{"formula": "CoRh", "case": "(110) thin film, approx. thickness: 9 Å, orientation: {100} (parent cubic basis), substitution: Ni for outermost Co", "xc": "r²SCAN", "spin polarization near the Fermi level [%]": -60.96, "maximum site-projected spin moment [μ_B]": 2.179}